lone Ti adatom on 3% biaxially compressed Cu(110) by r2SCAN+rVV10 -> closest Cu separation at the diffusion saddle point (lowest-barrier hop) 2.39 Å, vertical distance above the clean surface's outermost atom at the saddle of the minimum-barrier hop 1.28 Å, Bader charge at the transition state for the most favourable hop 1.06 e, unsigned Hirshfeld spin moment of the adatom in the transition state for the easiest hop 1.52 Bohr magnetons